1. Ga2O3 in the amorphous state, Ga atom (bonded to 4 O; 3.69 Å from the defect) at an O vacancy with one H 2.5 Å away (charge -1; as H on metal; the missing O was bonded to 3 Ga; the metals nearest to the vacant site are Ga at 1.1 Å, Ga at 1.6 Å, Ga at 2.5 Å, Ga at 3.1 Å and Ga at 3.4 Å): LAK on r2SCAN geometries (remark: such values missed their lab check; a learned potential made the glass; metals trap two of the electrons) ⁷¹Ga NMR quadrupolar coupling parameter C_Q 31.8 MHz